First-principles data

* HfNb3C4 (Cmmm): PET-OMat-S (machine-learned potential) Hill shear modulus 165.7 GPa, Young's modulus (Voigt–Reuss–Hill average) 413.2 GPa, polycrystalline Poisson's ratio ν (Hill average) 0.247, aggregate compressional wave velocity VP 7.410 km s⁻¹, aggregate shear-wave velocity VS 4.294 km s⁻¹, Debye temperature (elastic) 625.5 K
* Al2Ge2O7 (C2/m): PBEsol Hill shear modulus 73.48 GPa, Young's modulus (Voigt–Reuss–Hill average) 192.7 GPa, polycrystalline Poisson's ratio ν (Hill average) 0.311, aggregate compressional wave velocity VP 7.847 km s⁻¹, aggregate shear-wave velocity VS 4.106 km s⁻¹
* RbTaSI3Cl (P1): r2SCAN Hill shear modulus 4.79 GPa, Young's modulus (Voigt–Reuss–Hill average) 11.75 GPa, highest Gamma-point phonon wavenumber of the calculated cell 461.6 cm^-1, polycrystalline Poisson's ratio ν (Hill average) 0.228, aggregate compressional wave velocity VP 1.747 km s⁻¹, aggregate shear-wave velocity VS 1.037 km s⁻¹
* Al3GaSiO8 (Cm): MACE-MPA-0 (machine-learned potential) Hill shear modulus 97.05 GPa, Young's modulus (Voigt–Reuss–Hill average) 247.1 GPa, highest Gamma-point phonon wavenumber of the calculated cell 889.7 cm^-1, mixing enthalpy with respect to C2/m Al4SiO8 and C2/m Ga4SiO8 10.54 meV atom⁻¹, polycrystalline Poisson's ratio ν (Hill average) 0.273, aggregate compressional wave velocity VP 8.962 km s⁻¹
* Sc4YN5 (Immm): PET-OMAD-S (machine-learned potential) Hill shear modulus 151.2 GPa, Young's modulus (Voigt–Reuss–Hill average) 359.6 GPa, polycrystalline Poisson's ratio ν (Hill average) 0.189, aggregate compressional wave velocity VP 9.091 km s⁻¹, aggregate shear-wave velocity VS 5.630 km s⁻¹, Debye temperature (elastic) 812.0 K
* Zn2SiO4 (I-42m): PET-OMat-S (machine-learned potential) Hill shear modulus 36.01 GPa, Young's modulus (Voigt–Reuss–Hill average) 96.47 GPa, C11 132.9 GPa, C12 79.69 GPa, C13 88.09 GPa, C33 123.2 GPa
* Ca2LaTaO6 (C2/m): SevenNet-0 (machine-learned potential) Hill shear modulus 48.13 GPa, Young's modulus (Voigt–Reuss–Hill average) 127.8 GPa, polycrystalline Poisson's ratio ν (Hill average) 0.328, aggregate compressional wave velocity VP 5.763 km s⁻¹, aggregate shear-wave velocity VS 2.918 km s⁻¹, Debye temperature (elastic) 398.7 K
* Ca2Zn2SiGe (C2/m): PET-OMat-S (machine-learned potential) Hill shear modulus 34.68 GPa, Young's modulus (Voigt–Reuss–Hill average) 82.92 GPa, highest Gamma-point phonon wavenumber of the calculated cell 308.9 cm^-1, mixing enthalpy with respect to P63/mmc CaZnSi and P63/mmc CaZnGe 0.557 meV atom⁻¹, polycrystalline Poisson's ratio ν (Hill average) 0.196, aggregate compressional wave velocity VP 4.774 km s⁻¹
* SrHf2Pt2 (I4/mmm): PET-OMat-S (machine-learned potential) Hill shear modulus 40.09 GPa, Young's modulus (Voigt–Reuss–Hill average) 105.7 GPa, C11 159.4 GPa, C12 79.04 GPa, C13 69.01 GPa, C33 126.2 GPa
* CoMn7 (Fm-3m): PET-OMat-S (machine-learned potential) Hill shear modulus 86.69 GPa, Young's modulus (Voigt–Reuss–Hill average) 211.8 GPa, C11 181.6 GPa, C12 99.43 GPa, C44 142.1 GPa, polycrystalline Poisson's ratio ν (Hill average) 0.222
* Rh2PtIn (P4/mmm): PET-OMat-S (machine-learned potential) Hill shear modulus 72.81 GPa, Young's modulus (Voigt–Reuss–Hill average) 193.6 GPa, C11 264.4 GPa, C12 132.7 GPa, C13 167.7 GPa, C33 239.4 GPa
* K2MgZnF6 (Fm-3m): LDA Hill shear modulus 46.02 GPa, Young's modulus (Voigt–Reuss–Hill average) 118.2 GPa, highest Gamma-point phonon wavenumber of the calculated cell 551.9 cm^-1, polycrystalline Poisson's ratio ν (Hill average) 0.284, aggregate compressional wave velocity VP 6.306 km s⁻¹, aggregate shear-wave velocity VS 3.463 km s⁻¹
* Ga2ZnSnN4 (Pm): PBEsol Hill shear modulus 82.36 GPa, Young's modulus (Voigt–Reuss–Hill average) 211.7 GPa, polycrystalline Poisson's ratio ν (Hill average) 0.285, aggregate compressional wave velocity VP 6.563 km s⁻¹, aggregate shear-wave velocity VS 3.598 km s⁻¹
* Ba2AlSbO6 (Fm-3m): PBEsol Hill shear modulus 102.7 GPa, Young's modulus (Voigt–Reuss–Hill average) 254.0 GPa, C11 252.2 GPa, C12 114.7 GPa, C44 134.5 GPa
* ordered Al0.4In0.6N (Imm2): r2SCAN Hill shear modulus 79.50 GPa, Young's modulus (Voigt–Reuss–Hill average) 205.6 GPa, polycrystalline Poisson's ratio ν (Hill average) 0.293, hardness (Vickers, empirical estimate) 12.00 GPa, aggregate compressional wave velocity VP 6.819 km s⁻¹
* BaSrAg2Ge6 (Amm2): PET-OMAD-S (machine-learned potential) Hill shear modulus 25.63 GPa, Young's modulus (Voigt–Reuss–Hill average) 67.61 GPa, highest Gamma-point phonon wavenumber of the calculated cell 211.6 cm^-1, mixing enthalpy with respect to I4mm SrAgGe3 and I4mm BaAgGe3 -0.161 meV atom⁻¹, polycrystalline Poisson's ratio ν (Hill average) 0.319, aggregate compressional wave velocity VP 3.810 km s⁻¹
* Ag2Ni3In (R-3m): PET-OMat-S (machine-learned potential) Hill shear modulus 38.37 GPa, Young's modulus (Voigt–Reuss–Hill average) 103.7 GPa, C11 173.2 GPa, C12 98.02 GPa, C13 85.67 GPa, C33 160.4 GPa
* SrCaF2 (R-3m): PET-MAD-S 1.6 (machine-learned potential) Hill shear modulus 28.16 GPa, Young's modulus (Voigt–Reuss–Hill average) 70.33 GPa, C11 81.21 GPa, C12 26.79 GPa, C13 27.25 GPa, C33 96.02 GPa
* LaScO2S (P4mm): PET-OMat-S (machine-learned potential) Hill shear modulus 36.19 GPa, Young's modulus (Voigt–Reuss–Hill average) 95.76 GPa, C11 177.7 GPa, C12 60.77 GPa, C13 64.55 GPa, C33 103.6 GPa
* Y2CuO2 (I4/mmm): MACE-MPA-0 (machine-learned potential) Hill shear modulus 26.36 GPa, Young's modulus (Voigt–Reuss–Hill average) 67.00 GPa, C11 110.5 GPa, C12 39.66 GPa, C13 20.54 GPa, C33 71.57 GPa
* SrV2O6 (C2/m): PBEsol Hill shear modulus 19.61 GPa, Young's modulus (Voigt–Reuss–Hill average) 48.67 GPa, polycrystalline Poisson's ratio ν (Hill average) 0.241, aggregate compressional wave velocity VP 4.225 km s⁻¹, aggregate shear-wave velocity VS 2.469 km s⁻¹
* CaBe2P2 (P-3m1): PET-OMAD-S (machine-learned potential) Hill shear modulus 61.60 GPa, Young's modulus (Voigt–Reuss–Hill average) 148.8 GPa, C11 182.5 GPa, C12 35.14 GPa, C13 39.29 GPa, C33 170.4 GPa
* Mn2InGa2 (Cmmm): r2SCAN (remark: not the ground state; doubtful) Hill shear modulus 26.63 GPa, Young's modulus (Voigt–Reuss–Hill average) 70.57 GPa, polycrystalline Poisson's ratio ν (Hill average) 0.325, aggregate compressional wave velocity VP 3.793 km s⁻¹, aggregate shear-wave velocity VS 1.930 km s⁻¹, Debye temperature (elastic) 250.8 K
* NaSr2AcTe4 (P2/m): MACE-MPA-0 (machine-learned potential) Hill shear modulus 19.14 GPa, Young's modulus (Voigt–Reuss–Hill average) 47.78 GPa, polycrystalline Poisson's ratio ν (Hill average) 0.248, aggregate compressional wave velocity VP 3.325 km s⁻¹, aggregate shear-wave velocity VS 1.923 km s⁻¹, Debye temperature (elastic) 189.8 K